SiH2Cl/C54-TiSi2(111) (Si termination, C6H6 precoverage 1.7 nm⁻²), supercell area of 1.82 nm² | rev-vdW-DF2 | net adsorbate charge (Bader partitioning of the electron density) -0.42 e | work-function difference between the surface with and without the adsorbate 0.32 eV | harmonic ν_max of the adsorbate 2064 cm⁻¹